Computed values

* Co2HfSi2 [I4/mmm, no. 139], +2.4% uniaxial strain along [001]: r2SCAN calculated band gap Eg 0.00 eV
* AlN3ScY [P3m1, no. 156]: PET-MAD-S 1.6 (machine-learned potential) (remark: without LO-TO splitting) top zone-centre optical mode 705 cm⁻¹